orthorhombic Si2GeSn (No. 40)
functional: r2SCAN+D3(BJ)
calculated gap between filled and empty levels: 0.000 eV

monoclinic PbCdSn2Se4 (No. 12)
functional: PET-MAD-S 1.6 (machine-learned potential)
bulk modulus: 46 GPa

rhombohedral LaCuO3 (No. 167), Ra_La, 12.5% Ra
functional: DFT-PBEsol
remark: doubtful
density of states within about 0.4 eV of the Fermi level: 0.248 states/eV per atom

rhombohedral Ta2Nb2C3 (No. 166)
functional: hybrid DFT (HSE06)
density of states within about 0.2 eV of the Fermi level: 0.170 states/eV per atom

monoclinic CdZn7S8 (No. 6), Se_S (site 6 of 8), 1 in 16
functional: BLYP
remark: doubtful: it includes the strain energy of another functional's geometry
substitution energy: 0.3 eV

orthorhombic CaMgNi2In4 (No. 38), Cd_Ca, 1 in 4
functional: DFT-PBEsol
density of states within about 0.4 eV of the Fermi level: 0.434 states/eV per atom

AuCu (R-3m), Ni substituting for Au, 1 in 16
functional: hybrid DFT (HSE06)
density of states within about 0.4 eV of the Fermi level: 0.262 states/eV per atom

(11-20) hexagonal Y2Ni2Te surface (No. 187), 8.0 Å film
functional: DFT (LDA)
density of states within about 0.2 eV of the Fermi level: 0.821 states/eV per atom